an O vacancy with added N near the interface of amorphous Al2O3 on amorphous InGaZnO4, 1.2 Å into the amorphous Al2O3 from interface 1 by TASK (remark: one site in one model; shallow levels aren't counted; the passivant doesn't stay bonded at the defect; includes a wider rearrangement of the stack; a more oxidized form may be more stable; its depth differs with its charge) => equilibrium trap charge state with EF at Ev of a-InGaZnO₄ 5 e
Zn_Si near the interface of an a-SiO₂ layer on a-InGaZnO₄ (model #2), a-SiO₂ side, 1.6 Å from interface 2, site with 4 O nearest neighbors by r²SCAN (remark: one site in one model; shallow levels aren't counted; includes a wider rearrangement of the stack) => equilibrium trap charge state with EF at Ev of a-InGaZnO₄ 1 e, stable charge state with the Fermi level at the conduction band minimum of a-InGaZnO₄ -2 e